| compound | space group | theory | Ca 3d partial density of states at the Fermi level per eV per Ca atom | Ag 4d partial density of states at the Fermi level per eV per Ag atom | Zn 3d partial density of states at the Fermi level per eV per Zn atom |
|---|---|---|---|---|---|
| Zn₄Ag₂Ca | I4/mmm, no. 139 | r2SCAN meta-GGA | 0.47 | 0.045 | 0.005 |